Simulation summary

## Cu7Zr2 [C2/m, monoclinic]
DFT (r2SCAN) results
incompressibility: 152 GPa

## CsFeScSe3 [Cmcm]
r²SCAN+rVV10 results
average QTAIM atomic volume of Cs: 36.5 Å^3
average QTAIM atomic volume of Fe: 13.3 Å^3
average QTAIM atomic volume of Sc: 10.8 Å^3
average QTAIM atomic volume of Se: 34.4 Å^3

## MnMgNa2O4 [P2/m, monoclinic]
r²SCAN+U results
net magnetic moment μ: 0.0 μB per atom

## UHgK2I6 [R3, rhombohedral]
r²SCAN+U results
average QTAIM atomic volume of K: 24.0 Å^3
average QTAIM atomic volume of Hg: 48.1 Å^3
average QTAIM atomic volume of U: 22.1 Å^3
average QTAIM atomic volume of I: 56.8 Å^3

## MgH10As4O16 [P-1, triclinic]
r²SCAN+rVV10 results
valence-band hole effective mass at an angle of 3° to a: 5.1 m₀
effective mass of holes at 10° to the b-axis: 9.7 m₀
effective hole mass along a direction tilted 9° from the normal to the a–b plane: 38 m₀

## CaV2O4 [P21/m]
r²SCAN+U results
energy separation to the next valence band of the same spin: 0.00 eV

## SnIn2AuBa [Imm2, orthorhombic]
DFT (r2SCAN) results
average QTAIM atomic volume of Ba: 28.5 Å^3
average QTAIM atomic volume of Au: 29.7 Å^3
average QTAIM atomic volume of In: 26.7 Å^3
average QTAIM atomic volume of Sn: 28.7 Å^3

## Li2P2Se6 [C2/m, monoclinic]
DFT (r2SCAN) results
conduction-band density-of-states effective mass: 2.4 m₀
Nc at 300 K: 9.2e+19 per cm³
E_CB2 − E_CB1: 0.73 eV
mh*: 0.91 m₀
hole DOS mass mdh: 1.4 m₀
effective DOS Nv (T = 300 K): 4.1e+19 per cm³

## SrLi2Se2 [P-3m1, trigonal]
DFT (r2SCAN) results
in-plane electron effective mass m*ab: 0.44 m₀
electron m* (∥ c): 4.0 m₀

## AlV3C [Pnma, orthorhombic]
DFT (r2SCAN) results
resistivity–mean free path product along the worst axis: 35.8 ×10⁻¹⁶ Ω m²

## Nb6InS8 [P-3, trigonal]
DFT (r2SCAN) results
electronic DOS at the Fermi energy: 0.19 per eV per atom

## τ-Ni21Zr2B6
DFT (r2SCAN) results
interband imaginary permittivity ε″ at 3 eV: 13
interband imaginary permittivity ε″ at 5 eV: 8.0